Computed values

Si–Ge bond oxidation in SiH₂(GeH₃)-GeH₃ (SiGe model cluster) by aqueous HO₂⁻, 1 M etchant, +3 explicit H2O, multi-step oxidation
functional: ωB97M-V/SMD//B3LYP-D4
remark: this method missed its lab check
electronic energy of the entrance-channel complex relative to the separated-reactant asymptote: -25.7 kJ mol⁻¹
electronic energy ΔE of the first TS (formation of the silicon-oxygen bond) with the isolated reactants as zero: -25.7 kJ mol⁻¹
electronic energy change on forming the intermediate adduct from the isolated reactants: -39.6 kJ mol⁻¹
electronic energy of the second transition state relative to the separated reactants (Ge-O forms, Si-Ge breaks and O-O breaks): 0.7 kJ/mol
ΔE_el(separated reactants → product complex): -470.4 kJ mol⁻¹

CuAl (C2/m), interstitial Cu, cell with β = 125°
functional: r2SCAN + defect scattering theory
remark: not checked against measurements
orientationally averaged specific residual resistivity (dilute limit): 2.63 μΩ cm per at.%
residual resistivity increase per at.% of defects along [100], dilute limit: 2.89 μΩ cm per at.%
dilute-limit defect resistivity per at.% for current along b: 2.30 μΩ cm per at.%
c-axis residual resistivity per atomic percent in the dilute limit: 2.63 μΩ cm per at.%

Si–O bond cleavage in Si(OH)₂F-OSiH₃ (SiO₂ cluster model) by HF with acetic acid in aqueous solution, 3 additional explicit water molecules, 1 M preassociated etchant, associative pathway
functional: ωB97M-V/SMD//B3LYP-D4
remark: this method missed its lab check; the change with temperature is unreliable
Gibbs free energy barrier at 80 °C (largest rise from the reactants or any preceding minimum): 54.0 kJ mol⁻¹
decadic logarithm of the Eyring–Polanyi rate per bond in s⁻¹ at 80 °C with the pre-formed etchant complex at 1 mol dm⁻³: 4.9

insertion reaction SiCl(CH₃)₃ + SiH₂ → CH₃Si(CH₃)₂SiH₂Cl in the gas phase
functional: ωB97X-D3(BJ)
ΔS‡(298 K, 1 bar) relative to separated reactants on the singlet surface: -159.6 J/(mol K)
vibrational zero-point component of Δ‡H on the singlet PES referenced to the separated reactants: 11.1 kJ mol⁻¹